orthorhombic Ta₂NbGe₆ in C222, orthorhombic | DFT-PBE | E_form -0.26 eV per atom